Calculated properties

Formula	System	Theory	Remark	Result
Si-N bond scission by aqueous H3PO4 in Si(NHSiH3)2F-NHSiH3 (a model cluster for Si3N4)	microsolvated by 3 extra waters, 1 mol/L etchant, associative route	ωB97M-V/SMD//B3LYP-D4	this method missed its lab check	ΔGRC relative to isolated reactants (T = 25 °C) 29.0 kJ/mol; ΔG_TS1 relative to the sum of the isolated reactants (Si–O bond making, T = 25 °C) 41.8 kJ/mol; Gibbs energy change from the separated reactants to the first intermediate (adduct) at 25 °C 32.4 kJ/mol; ΔG of TS2 vs. separated reactants (H transfer, 25 °C) 41.4 kJ/mol; G(INT2, adduct) − G(separated reactants) at 25 °C 6.6 kJ/mol; free energy of adduct intermediate IM3 with respect to the isolated reactants at 25 °C -1.9 kJ/mol
reaction GeH(GeH3)F-GeH3 + HF2⁻ (Ge-Ge cleavage, aqueous, Ge cluster model)	microsolvated by 3 extra waters, 1 mol/L etchant, associative route	ωB97M-V/SMD//B3LYP-D4	this method missed its lab check	ΔGRC relative to isolated reactants (T = 25 °C) 29.5 kJ/mol; Gibbs energy change from the separated reactants to the first intermediate (adduct) at 25 °C 20.0 kJ/mol; free energy of intermediate 2, with the bond cleaved and a new group on the centre, relative to the isolated reactants at 25 °C 120.4 kJ/mol; Gibbs free energy of TS3 (2 H transfers) relative to the separated reactants at 25 °C 137.5 kJ/mol; ΔGPC relative to isolated reactants (T = 25 °C) -1.4 kJ/mol
HF attack on cluster-modeled low-k organosilicate (Si(CH3)2(OH)-OH) in water with Si-O bond rupture	microsolvated by 3 extra waters, 1 mol/L etchant, associative route	r²SCAN-D4/SMD//B3LYP-D4	this method missed its lab check	ΔGRC relative to isolated reactants (T = 25 °C) 14.3 kJ/mol; Gibbs energy change at 25 °C on going from the separated reactants to transition state 1 (Si-F formation accompanied by 3 H transfers) 77.3 kJ/mol; ΔGIM relative to the sum of the isolated reactants (adduct intermediate, T = 25 °C) 75.9 kJ/mol; ΔGPC relative to isolated reactants (T = 25 °C) -7.0 kJ/mol
aqueous cleavage of the As-O bond of As(OH)2-OAs(OH)2 (a cluster model of the native oxide of a III-V compound of As) by HCl	3 more waters included explicitly, 1 mol dm⁻³ etchant with its components already associated, proceeds directly with no adduct	ωB97M-V/C-PCM//B3LYP-D4	this method missed its lab check	ΔGRC relative to isolated reactants (T = 25 °C) 25.1 kJ/mol; Gibbs free energy of the transition state (As–Cl formation, As–O cleavage and H transfer) relative to the separated reactants at 25 °C 49.1 kJ/mol; ΔGPC relative to isolated reactants (T = 25 °C) 6.3 kJ/mol
the aqueous cleavage of the Si-H bond of SiH2F-H by OH⁻	3 further explicit waters, etchant at 1 mol/L, associative path	ωB97M-V/SMD//B3LYP-D4	this method missed its lab check	ΔGRC relative to isolated reactants (T = 25 °C) 32.8 kJ/mol; ΔGIM relative to the sum of the isolated reactants (adduct intermediate, T = 25 °C) -21.5 kJ/mol; G_rel of TS2 (Si-H scission, 2 H transfers, T = 25 °C, isolated reactants as zero) 37.5 kJ/mol; ΔGPC relative to isolated reactants (T = 25 °C) -101.6 kJ/mol
cleavage of the Ge-O bond in the Ge model cluster GeH(GeH3)2-OH by aqueous HF	microsolvated by 3 extra waters, 1 mol/L etchant, associative route	ωB97M-V/SMD//B3LYP-D4	this method missed its lab check	ΔGRC relative to isolated reactants (T = 25 °C) 15.5 kJ/mol; Gibbs energy change at 25 °C on going from the separated reactants to transition state 1 (Ge-F formation accompanied by 4 H transfers) 65.6 kJ/mol; ΔGIM relative to the sum of the isolated reactants (adduct intermediate, T = 25 °C) 5.9 kJ/mol; ΔGPC relative to isolated reactants (T = 25 °C) 10.0 kJ/mol
aqueous-phase breaking of the Si-H bond of Si(OH)F2-H by the F⁻ ion	microsolvated by 3 extra waters, 1 mol/L etchant, associative route	PBE0-D3(BJ)/SMD//B3LYP-D4	this method missed its lab check	ΔGRC relative to isolated reactants (T = 25 °C) 11.7 kJ/mol; ΔGIM relative to the sum of the isolated reactants (adduct intermediate, T = 25 °C) -9.7 kJ/mol; Gibbs energy of the second transition state relative to the separated reactants (Si-O forms, Si-H breaks and 3 H transfers, 25 °C) 82.7 kJ/mol; ΔGPC relative to isolated reactants (T = 25 °C) -88.4 kJ/mol
breaking of the Si-N bond by OH⁻(aq) in SiN_x modeled as the cluster Si(NH2)F2-N(SiH3)2	microsolvated by 3 extra waters, 1 mol/L etchant, associative route	LC-ωPBE-D3(BJ)/SMD//B3LYP-D4	this method missed its lab check	ΔGRC relative to isolated reactants (T = 25 °C) 33.1 kJ/mol; free energy of TS1 (Si–O formation with H transfer) relative to the isolated reactants at 25 °C 50.8 kJ/mol; Gibbs energy change from the separated reactants to the first intermediate (adduct) at 25 °C -44.9 kJ/mol; Gibbs free energy of TS2 (2 H transfers) relative to the separated reactants at 25 °C -11.6 kJ/mol; G(INT2, adduct) − G(separated reactants) at 25 °C -11.9 kJ/mol; relative Gibbs energy of TS3 at 25 °C (Si-O bond formation and H transfer, separated reactants = 0) 14.6 kJ/mol
aqueous-phase scission of the aluminum–oxygen bond in Al(OH)2(H2O)-OAl(OH)2(H2O) (a molecular model for Al2O3) by HCl	3 additional explicit water molecules, 1 M preassociated etchant, incoming ligand binds to the metal first	PBE0-D3(BJ)/SMD//B3LYP-D4	this method missed its lab check; includes the metal's uptake of water; the metal may hold too few waters; forms with a further bridge, which can be much lower, were left out	ΔGRC relative to isolated reactants (T = 25 °C) -45.6 kJ/mol; ΔG_TS1 relative to the sum of the isolated reactants (Al–Cl bond making, T = 25 °C) -12.5 kJ/mol; G(intermediate) − G(separated reactants) at 25 °C (bond intact, new non-aqua ligand on the metal) -26.1 kJ/mol; ΔG of TS2 vs. separated reactants (Al–O cleavage, 25 °C) 11.2 kJ/mol; ΔGPC relative to isolated reactants (T = 25 °C) -23.0 kJ/mol
the aqueous cleavage of the Al-O bond of [Al(OH)3-OSi(OH)3]⁻ (a cluster model of a silicate of Al) by H3PO4	3 further explicit waters, etchant at 1 mol/L, a path on which the metal first binds the new group	r²SCAN-D4/SMD//B3LYP-D4	this method missed its lab check; includes the metal's uptake of water; the metal may hold too few waters; forms with a further bridge, which can be much lower, were left out	ΔGRC relative to isolated reactants (T = 25 °C) -22.9 kJ/mol; ΔG_TS1 relative to the sum of the isolated reactants (Al–O bond making, T = 25 °C) -0.7 kJ/mol; Gibbs free energy at 25 °C of intermediate Int1 (after the metal binds a new ligand other than water, before bond cleavage) referenced to the infinitely separated reactants -58.0 kJ/mol; Gibbs free energy of TS2 (2 H transfers) relative to the separated reactants at 25 °C -21.0 kJ/mol; Gibbs energy of the 2nd intermediate with respect to the infinitely separated reactants at 25 °C (bond retained, new group other than water coordinated to the metal) -25.0 kJ/mol; free energy of the third transition state (Al-O bond breaking) with respect to the isolated reactants at 25 °C -13.9 kJ/mol
aqueous cleavage of the Si-Si bond of SiH2(OH)-SiH2BH3⁻ (a cluster model of boron-doped silicon) by F⁻	microsolvated by 3 extra waters, 1 mol/L etchant, associative route	ωB97M-V/C-PCM//B3LYP-D4	this method missed its lab check; continuum solvation is poor at so high a charge	ΔGRC relative to isolated reactants (T = 25 °C) 28.4 kJ/mol; ΔG_TS1 relative to the sum of the isolated reactants (Si–F bond making, T = 25 °C) 68.2 kJ/mol; ΔGIM relative to the sum of the isolated reactants (adduct intermediate, T = 25 °C) 56.0 kJ/mol; free energy of the second transition state (Si–Si bond breaking, 2 hydrogen transfers) with respect to the isolated reactants at 25 °C 120.8 kJ/mol; ΔGPC relative to isolated reactants (T = 25 °C) -71.7 kJ/mol
the aqueous cleavage of the Si-N bond of Si(NH2)3-NHSiH3 (a cluster model of silicon nitride) by water (helped by NH4⁺)	3 further explicit waters, etchant at 1 mol/L, associative path	LC-ωPBE-D3(BJ)/SMD//B3LYP-D4	this method missed its lab check	ΔGRC relative to isolated reactants (T = 25 °C) 10.8 kJ/mol; free energy of TS1 (Si–O formation with H transfer) relative to the isolated reactants at 25 °C 41.8 kJ/mol; Gibbs energy change from the separated reactants to the first intermediate (adduct) at 25 °C -10.2 kJ/mol; ΔG of TS2 vs. separated reactants (H transfer, 25 °C) -2.5 kJ/mol; G(INT2, adduct) − G(separated reactants) at 25 °C -29.3 kJ/mol; free energy of adduct intermediate IM3 with respect to the isolated reactants at 25 °C -25.5 kJ/mol